Calculated properties

crystal	space group	case	theory	remark	result
amorphous In-Ga-Zn oxide (In:Ga:Zn = 1:4:1)	-	Ga atom (neighbours O at 1.80, 1.87, 1.88 and 2.01 Å; nearest metal Ga at 3.13 Å; 3.59 Å from the defect) at an O vacancy (charge +1; the missing O was bonded to 3 Ga; nearest metals Ga at 1.8 Å, Ga at 2.0 Å, Ga at 2.2 Å, Zn at 2.9 Å and Ga at 2.9 Å)	LAK on r²SCAN geometries	a learned potential made the glass; it may ionize in a larger cell; this form is never the stable one in HSE06	Ns↑ − Ns↓ in the atom's PAW sphere 0.005 electrons; on-site p spin magnetisation within the PAW radius 0.002 electrons; d-projected spin population within the atomic PAW sphere 0.000 electrons
unsupported (11-20) slab of corundum-type α-Ga2O3 (space group R-3c) containing 6 cation layers	-	indexed on a 5.0 × 5.0 × 13.4 Å cell, with 4 H2O taken up on each face per 39 Å² cell	PBEsol on r²SCAN+rVV10 geometries	not checked against measurements; some molecules are loosely bound and turn easily; sensitive to the arrangement of H	unsigned vacuum potential jump ΔV_vac between opposite faces 0.03 eV
TS2 structure for aqueous-phase Si–O scission of Si(OH)3-OSi(OH)3 (a molecular model of SiO2) by the HF2⁻ anion	-	2 further explicit waters, etchant at 1 mol/L, associative path; at this point: Si-O breaks and H transfer	ωB97M-V/SMD//B3LYP-D4	-	WBI of the Si–O bond to the leaving group 0.38; IAO net charge q(Si) of the central atom 1.92 e; q_IAO(leaving O) -0.94 e
gaseous WCl4(OH)⁺	-	singlet, cation of: tetrachloro(hydroxo)tungsten	ωB97X-D3(BJ)	-	shortest center-to-ligand W-Cl distance 2.204 Å; longest W(center)–Cl(ligand) distance 2.233 Å; tungsten–oxygen distance 1.807 Å; smallest Cl–W–Cl bond angle 89 deg; largest Cl–W–Cl bond angle 121 deg; narrowest Cl–W–O angle 90 deg
lutetium telluride Lu8Te	P-62m	r2SCAN structure	LAK + Boltzmann transport with a constant relaxation time	the same calculation in r2SCAN missed its lab check on Hall coefficients for a constant mean free path; a component's sign depends on the scattering that is assumed; so anisotropic that a polycrystal's value can lie far from the mean	295 K ordinary Hall coeff. (low field, B along a, − for electrons, + for holes) -3.77 ×10⁻¹⁰ m³/C; RH (ordinary, B → 0, B ∥ c, T = 295 K, negative if electron-like) -43.1 ×10⁻¹⁰ m³/C; direction-averaged ordinary low-field Hall coefficient RH at 295 K (negative for electrons) -16.9 ×10⁻¹⁰ m³/C
SiH2SiH2 adsorbed on Si-terminated PtSi(011) (axes b < a < c)	-	-	r²SCAN+rVV10//rev-vdW-DF2	the same calculation in rev-vdW-DF2 missed its lab check	formation energy with SiH4(g) and H2(g) as reference states -1.76 eV
H-covered Si(110)	-	reaction Si3H8(g) + H* → Si2H5* + SiH4(g) (exchange with a surface group; the molecule's Si atom gives one of its own H atoms to the leaving group, and takes the surface's) at a surface Si atom, 1.25 nm² cell	r²SCAN+rVV10	not checked against measurements	pre-reaction adsorption energy, negative when bound -0.31 eV; reaction energy from separated reactants to separated products -0.21 eV; reaction energy ΔE, separated reactants → adsorbed products (before desorption) -0.37 eV; desorption energy of the gas-phase product 0.15 eV
the gas-phase reaction AlMe2(NH2) → AlMe(NH2) + Me	-	-	r²SCAN-D4//PBE0-D3(BJ)	not checked against measurements	bond dissociation enthalpy at 298 K 323.8 kJ mol⁻¹
one antimony atom incorporated on the iridium sublattice of IrSi at 0.8 Å below the silicon-terminated (011) face	-	axes b < a < c, Sb relaxes off the site	RPBE on rescaled rev-vdW-DF2 geometries	the same calculation in rev-vdW-DF2 missed its lab check on pure metals; metastable, as the impurity lies lower away from the site; reference state: a whole plane shifted sideways, so it may depend on the slab's size; reference state: metastable, as a structure with a displaced host atom lies lower	segregation energy relative to the equivalent site 3.5 Å below the surface (negative if this site is favored) -2.01 eV
NbF5	C2/m	-	rev-vdW-DF2	has imaginary modes	closest F–F separation 2.634 Å; closest F-Nb contact 1.842 Å
benzaldehyde adsorbed on amorphous Si3N4 with 4.3 NH2 and 4.3 NH per nm²	-	coverage 0.86 per nm², reacted: its O on 1 Si, 1 of its C on 1 N, inserted into a surface bond, and in the surface 1 Si-N bond opened and 1 Si-N bond formed	HSE06-D3//r²SCAN+rVV10	not checked against measurements; one small patch, and a learned potential made the glass; the surface is metastable, as it has a lower form; other products may be lower	adsorption energy of the reacted state relative to the gas-phase molecule (negative if exothermic) -1.53 eV
an antiparallel bilayer of ZrSe2 midway between AbC AcB and AbC BaC stacking	-	under a vertical pressure of 8 GPa, sites lettered from the bottom, anions in capitals	rev-vdW-DF2	not checked against measurements; sensitive to the choice of valence shells	enthalpy relative to the AbC AcB stacking configuration 59.91 meV per unit cell; d_int (distance between the layers' facing atomic planes) 2.608 Å
F atom elimination from YF2 upon gas-phase electron capture to leave the YF⁻ anion	-	-	ωB97M-V//ωB97X-D3(BJ)	not checked against measurements	0 K thermochemical threshold energy 6.07 eV
self-trapped holes (peroxide, charge state +2) in amorphous In-Ga-O (In:Ga = 1:1)	-	on atoms within a few Å of an O site at the top of the valence band, originally bonded to Ga at 1.91 Å, In at 2.04 Å, In at 2.13 Å, Fermi level at the conduction band minimum, against the perfect film	DFT-r2SCAN	a learned potential made the glass; not checked against measurements, and a related check on crystals missed; one site in one model	energy required to form the defect in charge state +2 3.54 eV
the reaction COOH* → CO2* + H* on Si-terminated CoSi2(111)	-	-	harmonic transition-state theory on RPBE//rev-vdW-DF2	-	log10 kf(200 °C) in s⁻¹ 3.4; log10 kf(300 °C) in s⁻¹ 5.1; log10 kf(400 °C) in s⁻¹ 6.3; log10 of the reverse rate constant in s⁻¹ at 300 °C, per site at unit coverages 2.1
gas-phase reaction MoOF4 + Si(OH)(NH2)3 → MoO(OSi(NH2)3)F3 + HF	-	second reactant: a molecular model of a silanol on nitride; surface modeled: silicon nitride	PW6B95-D3(BJ)//ωB97X-D3(BJ)	not checked against measurements	activation enthalpy ΔH‡ at 298 K for the singlet pathway from isolated reactants -3.9 kJ mol⁻¹
layered Sr-doped Pca2₁ HfO2, Sr on 6.25% of cation sites filling adjacent cation planes ⊥ b in turn, with compensating vacancies on 3.12% of O sites	-	stress-free, Hf30Sr2O62 cell, single domain, axis 1 the long one and 3 along the polarization as counted from fluorite	DFT-HSE06	not checked against measurements	elastic constant C11 280 GPa; elastic constant C22 359 GPa; elastic constant C33 370 GPa; elastic constant C23 114 GPa; elastic constant C13 71 GPa; elastic constant C12 106 GPa
gaseous Mo(CO)4(SMe2)⁻	-	doublet, anion of: tetracarbonyl(dimethyl sulfide)molybdenum	ωB97X-D3(BJ)	-	max. bond angle C-Mo-S 176 deg
Al in place of Hf paired with a vacancy of O at the 180° domain wall on (100) in polar orthorhombic (Pca21) Hf0.5Zr0.5O2	-	with the tetragonal pattern reversed and the polar layers in register, cations ordered in planes that alternate along c, charge +1, defect at (0, 0, 0) and (0.25, -0.25, 0.25) of the non-polar parent's cell, 3-fold O site, one defect per 51 Å² of wall, wall moving with oxygen crossing the cation plane	LDA on r²SCAN+rVV10 geometries	not checked against measurements	pristine-wall migration barrier for the same area of wall 0.138 eV
AlSb	F-43m	Sn on Al's site	DD-RSH-CAM	spin-orbit coupling matters here, and is left out; a lower state may be missing; a charge may not be stable; this method missed its lab check	ε(+1/0) − Ev 1.49 eV; Ec − ε(+1/0) 0.30 eV; ε(0/−1) − Ev 1.56 eV; Ec − ε(0/−1) 0.23 eV
(0001) face of bare cobalt	-	ordered monolayer of the phosphonic acid C6H7O3P (R-PO(OH)2 → RPO3* + H2, R = phenyl), 4.76 molecules per nm², 2 per cell	optB88-vdW on rev-vdW-DF2 geometries	not checked against measurements	per-molecule reaction energy ΔEr (from the uncoated surface and gaseous reactant, ΔEr < 0 favorable) -2.15 eV
detachment of one carbon atom from a C4* star to form CCC* and C* on NbSi2(10-12) with Si termination	-	star-C4: three bare carbon atoms around a fourth	optB88-vdW//rev-vdW-DF2	not checked against measurements; the surface itself rearranges	energy change of the surface reaction, each species adsorbed on its own -0.02 eV
an adatom of S on the Se face on free-standing monolayer WSSe (Janus 2H)	-	-	r²SCAN+rVV10	-	lowest-energy charge state for a mid-gap Fermi level 0.00 e
a 5-layer stack of BN in Ab Bc Cb Ba Ab stacking	-	sites lettered from the bottom, anions in capitals	r²SCAN+rVV10	not checked against measurements	average electrostatic potential at the atoms of layer 2 relative to those of layer 1 (layers numbered from the bottom) 142.4 mV; 2D electron density gained by layer 2 from layer 1 beneath it -3.29 ×10¹² cm⁻²; average electrostatic potential at the atoms of layer 3 relative to those of layer 2 (layers numbered from the bottom) 6.4 mV; 2D electron density gained by layer 3 from layer 2 beneath it 0.01 ×10¹² cm⁻²; average electrostatic potential at the atoms of layer 4 relative to those of layer 3 (layers numbered from the bottom) 118.8 mV; 2D electron density gained by layer 4 from layer 3 beneath it -3.24 ×10¹² cm⁻²